First-principles data

When Li2BrCl (space group P4/mmm) is calculated with r²SCAN, the ΔE_mix vs. Fm-3m LiBr and Fm-3m LiCl is 15.44 meV/atom.